DFT results

a tetragonal BaTiO3(001) thin film (space group P4mm) with aluminum (001) top and bottom electrodes shorted together (16 cation planes thick, ending in TiO2 below and BaO above, fcc Al strained to fit the film, abrupt single-domain model, polarized toward the top interface, polarity named as it started) was studied in PBEsol on r2SCAN+rVV10 geometries (remark: the same calculation in HSE06 missed its lab check; the film lost most of its polarization as it relaxed; an electrode reconstructed; carriers spilled into the film in r2SCAN+rVV10, so barriers and fields reflect a pinned band edge, not the interface; rough, as the potential in the film isn't linear), where its electron injection barrier at the electrode from which the polarization points away equals -0.22 eV, its Schottky barrier for electrons ΦBn (P toward the contact) equals -0.61 eV, its hole injection barrier at the electrode from which the polarization points away equals 1.97 eV and its hole Schottky barrier height with polarization pointing toward the interface equals 2.35 eV. a short-circuited NiAl(001)/AlN(0001)/NiAl(001) capacitor with a wurtzite film and Ni-terminated electrodes (ferroelectric: 8 cation layers, single domain, electrodes: CsCl-type NiAl strained to the ferroelectric, interfaces: abrupt) was studied in r2SCAN+rVV10 (remark: the same calculation in HSE06 missed its lab check; the electrode is strained by up to 6.0%), where its electron injection barrier at the electrode from which the polarization points away equals 3.40 eV, its Schottky barrier for electrons ΦBn (P toward the contact) equals 2.81 eV, its hole injection barrier at the electrode from which the polarization points away equals 1.51 eV and its hole Schottky barrier height with polarization pointing toward the interface equals 2.11 eV. a shorted capacitor of tetragonal (P4mm) KNbO3 (001) between SrO-ended SrMoO3(001) electrodes (17 cation planes thick, ending in NbO2, cubic perovskite SrMoO3 strained to fit the film, abrupt single-domain model) was studied in PBEsol with a finer k-mesh on r2SCAN+rVV10 geometries (remark: the same calculation in HSE06 missed its lab check; sensitive to the k-mesh; carriers spilled into the film in r2SCAN+rVV10, so barriers and fields reflect a pinned band edge, not the interface; rough, as the potential in the film isn't linear), where its electron injection barrier at the electrode from which the polarization points away equals -0.31 eV, its Schottky barrier for electrons ΦBn (P toward the contact) equals -0.37 eV, its hole injection barrier at the electrode from which the polarization points away equals 1.83 eV and its hole Schottky barrier height with polarization pointing toward the interface equals 1.89 eV. Within LDA on r2SCAN+rVV10 geometries, an m-phase (P21/c) ZrO2(001) capacitor with Ru(0001) top and bottom electrodes shorted together (8 cation planes thick, clamped to the polar phase's lattice, twofold axis a along the polar phase's long axis, hcp Ru strained to fit the film, abrupt single-domain model) (remark: the same calculation in HSE06 missed its lab check; the electrode is strained by up to 5.5%) is found to have a (φn,top + φn,bottom)/2 of 0.88 eV and a hole barrier height averaged over both interfaces of 2.73 eV. a Pca2_1 Hf0.5Zr0.5O2(111) ferroelectric capacitor with Rh(111) electrodes under short-circuit boundary conditions (film thickness 6 cation planes, chemically ordered alloy, face-centered cubic rhodium strained in-plane to match the film, atomically sharp interfaces, single-domain state, P measured from cubic fluorite) was studied in LDA on r2SCAN+rVV10 geometries (remark: the same calculation in HSE06 missed its lab check), where its electron injection barrier at the electrode from which the polarization points away equals 1.74 eV, its Schottky barrier for electrons ΦBn (P toward the contact) equals 1.82 eV, its hole injection barrier at the electrode from which the polarization points away equals 2.23 eV and its hole Schottky barrier height with polarization pointing toward the interface equals 2.15 eV. the Al(111)/wz-Al0.67Sc0.33N(0001)/Al(111) heterostructure under short-circuit conditions (8 cation planes thick, ordered alloy with zigzag chains of the rarer cation, fcc Al strained to fit the film, abrupt single-domain model, with 1 N added for each outermost cation at its top interface, polarized away from the top interface) was studied in r2SCAN+rVV10 (remark: the same calculation in HSE06 missed its lab check; an electrode reconstructed), where its electron injection barrier at the electrode from which the polarization points away equals 1.52 eV, its Schottky barrier for electrons ΦBn (P toward the contact) equals 1.02 eV, its hole injection barrier at the electrode from which the polarization points away equals 1.62 eV and its hole Schottky barrier height with polarization pointing toward the interface equals 2.12 eV. Within PBEsol with a finer k-mesh on r2SCAN+rVV10 geometries, the Pt(111)/wz-Al0.67Sc0.33N(0001)/Pt(111) heterostructure under short-circuit conditions (8 cation planes thick, ordered alloy with zigzag chains of the rarer cation, at -1% biaxial strain, fcc Pt strained to fit the film, abrupt single-domain model) (remark: the same calculation in HSE06 missed its lab check) is found to have an electron injection barrier at the electrode from which the polarization points away of 1.65 eV, a Schottky barrier for electrons ΦBn (P toward the contact) of 1.99 eV, a hole injection barrier at the electrode from which the polarization points away of 1.31 eV and a hole Schottky barrier height with polarization pointing toward the interface of 0.97 eV. Within PBEsol on r2SCAN+rVV10 geometries, an orthorhombic (Pca2_1) Hf0.5Zr0.5O2(001) ferroelectric capacitor with Mo(110) electrodes at zero bias (8 cation planes thick, ordered alloy, bcc Mo strained to fit the film, abrupt single-domain model, polarization counted from cubic fluorite, with Ta in place of all the outermost cations and 1/2 O added for each outermost cation at its top interface, polarized away from the top interface) (remark: the same calculation in HSE06 missed its lab check) is found to have an electron injection barrier at the electrode from which the polarization points away of 1.74 eV, a Schottky barrier for electrons ΦBn (P toward the contact) of 1.23 eV, a hole injection barrier at the electrode from which the polarization points away of 2.32 eV and a hole Schottky barrier height with polarization pointing toward the interface of 2.83 eV. a shorted capacitor of wurtzite GaN (0001) between B-ended TiB2(0001) electrodes (8 cation planes thick, AlB2-type TiB2 strained to fit the film, abrupt single-domain model) was studied in RPBE on r2SCAN+rVV10 geometries (remark: the same calculation in HSE06 missed its lab check; the electrode is strained by up to 5.2%; carriers spilled into the film in r2SCAN+rVV10, so barriers and fields reflect a pinned band edge, not the interface; in GaN, electron barriers came out too high and hole barriers too low), where its electron injection barrier at the electrode from which the polarization points away equals -0.18 eV, its Schottky barrier for electrons ΦBn (P toward the contact) equals 1.18 eV, its hole injection barrier at the electrode from which the polarization points away equals 2.16 eV and its hole Schottky barrier height with polarization pointing toward the interface equals 0.80 eV. a short-circuited TaN(111)/Zn0.67Mg0.33O(0001)/TaN(111) capacitor with a wurtzite film and N-terminated electrodes (monodomain ordered-alloy ferroelectric (zigzag minority-cation chains) 8 cation layers thick, B1 TaN constrained to its in-plane lattice, abrupt interfaces) was studied in HSE06 band edges on the r2SCAN+rVV10 line-up (remark: this method missed its lab check; an electrode reconstructed; sensitive to the k-mesh; carriers spilled into the film in r2SCAN+rVV10, so barriers and fields reflect a pinned band edge, not the interface), where its electron injection barrier at the electrode from which the polarization points away equals -0.23 eV, its Schottky barrier for electrons ΦBn (P toward the contact) equals 0.36 eV, its hole injection barrier at the electrode from which the polarization points away equals 3.69 eV and its hole Schottky barrier height with polarization pointing toward the interface equals 3.10 eV. a shorted SrIrO3(001)/BaTiO3(001)/SrIrO3(001) MFM stack (tetragonal P4mm ferroelectric, SrO electrode termination) (17 cation-containing layers, TiO2 facing the electrodes, cubic SrIrO3 perovskite strained into registry with the film, atomically abrupt, monodomain) was studied in LDA on r2SCAN+rVV10 geometries (remark: the same calculation in HSE06 missed its lab check; a band edge may be pinned at the Fermi level), where its electron injection barrier at the electrode from which the polarization points away equals 0.73 eV, its Schottky barrier for electrons ΦBn (P toward the contact) equals 0.16 eV, its hole injection barrier at the electrode from which the polarization points away equals 1.04 eV and its hole Schottky barrier height with polarization pointing toward the interface equals 1.60 eV. a RhAl(001)/PbTiO3(001)/RhAl(001) capacitor (P4mm film, Rh-terminated electrodes) under short-circuit boundary conditions (16 cation planes thick, ending in TiO2 below and PbO above, CsCl-type RhAl strained to fit the film, abrupt single-domain model, polarized toward the top interface) was studied in RPBE on r2SCAN+rVV10 geometries (remark: the same calculation in HSE06 missed its lab check; the electrode is strained by up to 7.8%), where its electron injection barrier at the electrode from which the polarization points away equals 0.85 eV, its Schottky barrier for electrons ΦBn (P toward the contact) equals 0.55 eV, its hole injection barrier at the electrode from which the polarization points away equals 0.92 eV and its hole Schottky barrier height with polarization pointing toward the interface equals 1.21 eV. an orthorhombic (Pca2_1) Hf0.5Zr0.5O2(111) ferroelectric capacitor with Ru(0001) electrodes at zero bias (film thickness 6 cation planes, ordered cation arrangement, misfit strain taken up by hcp Ru, sharp interfaces, no domain walls, P measured from cubic fluorite, N-rich upper interface (+1/2 per outermost cation), P toward the upper interface) was studied in RPBE on r2SCAN+rVV10 geometries (remark: the same calculation in HSE06 missed its lab check), where its electron injection barrier at the electrode from which the polarization points away equals 1.67 eV, its Schottky barrier for electrons ΦBn (P toward the contact) equals 1.94 eV, its hole injection barrier at the electrode from which the polarization points away equals 2.47 eV and its hole Schottky barrier height with polarization pointing toward the interface equals 2.20 eV. Within PBEsol on r2SCAN+rVV10 geometries, a short-circuited NbN(111)/Al0.67Sc0.33N(0001)/NbN(111) capacitor with a wurtzite film and N-terminated electrodes (monodomain ordered-alloy ferroelectric (zigzag minority-cation chains) 8 cation layers thick, B1 NbN constrained to its in-plane lattice, abrupt interfaces) (remark: the same calculation in HSE06 missed its lab check; the electrode is strained by up to 5.0%; an electrode reconstructed) is found to have an electron injection barrier at the electrode from which the polarization points away of 1.39 eV, a Schottky barrier for electrons ΦBn (P toward the contact) of 1.28 eV, a hole injection barrier at the electrode from which the polarization points away of 1.45 eV and a hole Schottky barrier height with polarization pointing toward the interface of 1.57 eV. a shorted capacitor of wurtzite Al0.75Sc0.25N (0001) between Ta-ended TaC(111) electrodes (8 cation planes thick, ordered alloy with zigzag chains of the rarer cation, rock-salt TaC strained to fit the film, abrupt single-domain model) was studied in spin-polarized r2SCAN+rVV10 on geometries relaxed without spin (remark: the same calculation in HSE06 missed its lab check), where its electron injection barrier at the electrode from which the polarization points away equals 1.64 eV, its Schottky barrier for electrons ΦBn (P toward the contact) equals 0.72 eV, its hole injection barrier at the electrode from which the polarization points away equals 2.34 eV and its hole Schottky barrier height with polarization pointing toward the interface equals 3.26 eV. Within PBEsol with a finer k-mesh on r2SCAN+rVV10 geometries, a shorted SrRuO3(001)/PbTiO3(001)/SrRuO3(001) MFM stack (tetragonal P4mm ferroelectric, RuO2 electrode termination) (PbO-terminated film of 17 cation planes under -1% biaxial strain, cubic perovskite SrRuO3 electrodes coherently strained to the film, sharp interfaces, monodomain) (remark: the same calculation in HSE06 missed its lab check; sensitive to spin; carriers spilled into the film in r2SCAN+rVV10, so barriers and fields reflect a pinned band edge, not the interface) is found to have an electron injection barrier at the electrode from which the polarization points away of 1.08 eV, a Schottky barrier for electrons ΦBn (P toward the contact) of -0.15 eV, a hole injection barrier at the electrode from which the polarization points away of 0.57 eV and a hole Schottky barrier height with polarization pointing toward the interface of 1.80 eV. Within HSE06 band edges on the r2SCAN+rVV10 line-up, a tetragonal PbTiO3(001) thin film (space group P4mm) with platinum (001) top and bottom electrodes shorted together (17 cation planes thick, ending in PbO, fcc Pt strained to fit the film, abrupt single-domain model, with Ca in place of all the outermost cations at its top interface, polarized toward the top interface) (remark: this method missed its lab check; carriers spilled into the film in r2SCAN+rVV10, so barriers and fields reflect a pinned band edge, not the interface) is found to have an electron injection barrier at the electrode from which the polarization points away of 1.52 eV, a Schottky barrier for electrons ΦBn (P toward the contact) of 0.10 eV, a hole injection barrier at the electrode from which the polarization points away of 1.33 eV and a hole Schottky barrier height with polarization pointing toward the interface of 2.75 eV. Within LDA on r2SCAN+rVV10 geometries, a tetragonal PbTiO3(001) thin film (space group P4mm) with palladium (001) top and bottom electrodes shorted together (17 cation planes thick, ending in TiO2, fcc Pd strained to fit the film, abrupt single-domain model) (remark: the same calculation in HSE06 missed its lab check; carriers spilled into the film in r2SCAN+rVV10, so barriers and fields reflect a pinned band edge, not the interface) is found to have an electron injection barrier at the electrode from which the polarization points away of 0.81 eV, a Schottky barrier for electrons ΦBn (P toward the contact) of -0.16 eV, a hole injection barrier at the electrode from which the polarization points away of 0.78 eV and a hole Schottky barrier height with polarization pointing toward the interface of 1.76 eV. the Ir(110)/wz-Al0.67Sc0.33N(0001)/Ir(110) heterostructure under short-circuit conditions (single-domain ordered-alloy slab with 8 cation planes, minority cations forming zigzag chains, fcc iridium strained to fit the slab, atomically abrupt interfaces) was studied in r2SCAN+rVV10 (remark: the same calculation in HSE06 missed its lab check), where its electron injection barrier at the electrode from which the polarization points away equals 1.82 eV, its Schottky barrier for electrons ΦBn (P toward the contact) equals 1.17 eV, its hole injection barrier at the electrode from which the polarization points away equals 1.32 eV and its hole Schottky barrier height with polarization pointing toward the interface equals 1.97 eV. a short-circuited TiN(111)/Al0.67Sc0.33N(0001)/TiN(111) capacitor with a wurtzite film and Ti-terminated electrodes (monodomain ordered-alloy ferroelectric (zigzag minority-cation chains) 6 cation layers thick, B1 TiN constrained to its in-plane lattice, abrupt interfaces) was studied in r2SCAN+rVV10 (remark: the same calculation in HSE06 missed its lab check; the electrode is strained by up to 5.6%; the film is so thin that its interfaces distort its middle), where its electron injection barrier at the electrode from which the polarization points away equals 0.40 eV, its Schottky barrier for electrons ΦBn (P toward the contact) equals 1.79 eV, its hole injection barrier at the electrode from which the polarization points away equals 2.85 eV and its hole Schottky barrier height with polarization pointing toward the interface equals 1.47 eV. an orthorhombic (Pca2_1) ZrO2(001) ferroelectric capacitor with Ti(0001) electrodes at zero bias (abrupt-interface single-domain slab with 8 cation planes, film lattice imposed in plane on hcp Ti, zero of polarization at cubic fluorite) was studied in r2SCAN+rVV10 (remark: the same calculation in HSE06 missed its lab check; the film became distorted at an interface), where its electron injection barrier at the electrode from which the polarization points away equals 0.67 eV, its Schottky barrier for electrons ΦBn (P toward the contact) equals 0.59 eV, its hole injection barrier at the electrode from which the polarization points away equals 3.72 eV and its hole Schottky barrier height with polarization pointing toward the interface equals 3.81 eV. Within r2SCAN+rVV10, a shorted Al0.67Sc0.33N thin-film capacitor (wurtzite structure, (0001) orientation) with WN(0001) electrodes terminated by tungsten (t = 8 cation layers, ordered zigzag chains of minority cations, WN (NiAs type) strained to film, monodomain, abrupt interfaces) (remark: the same calculation in HSE06 missed its lab check) is found to have an electron injection barrier at the electrode from which the polarization points away of 0.60 eV, a Schottky barrier for electrons ΦBn (P toward the contact) of 1.54 eV, a hole injection barrier at the electrode from which the polarization points away of 2.75 eV and a hole Schottky barrier height with polarization pointing toward the interface of 1.81 eV. Within PBEsol with a finer k-mesh on r2SCAN+rVV10 geometries, a shorted capacitor of wurtzite GaN (0001) between Nb-ended NbN(111) electrodes (8 cation planes thick, rock-salt NbN strained to fit the film, single domain) (remark: the same calculation in HSE06 missed its lab check; an interface reacted; a band edge is near the Fermi level in r2SCAN+rVV10, so carriers may spill into the film; in GaN, electron barriers came out too high and hole barriers too low) is found to have an electron injection barrier at the electrode from which the polarization points away of 0.46 eV, a Schottky barrier for electrons ΦBn (P toward the contact) of -0.05 eV, a hole injection barrier at the electrode from which the polarization points away of 1.48 eV and a hole Schottky barrier height with polarization pointing toward the interface of 1.99 eV. a tetragonal BaTiO3(001) thin film (space group P4mm) with palladium (001) top and bottom electrodes shorted together (monodomain ferroelectric of 16 cation planes, TiO2 facing the bottom electrode and BaO the top, fcc Pd epitaxially strained to it, atomically sharp interfaces, up-polarized after the down state reversed spontaneously) was studied in HSE06 band edges on the r2SCAN+rVV10 line-up (remark: this method missed its lab check), where its electron injection barrier at the electrode from which the polarization points away equals 0.97 eV, its Schottky barrier for electrons ΦBn (P toward the contact) equals 1.10 eV, its hole injection barrier at the electrode from which the polarization points away equals 2.37 eV and its hole Schottky barrier height with polarization pointing toward the interface equals 2.23 eV.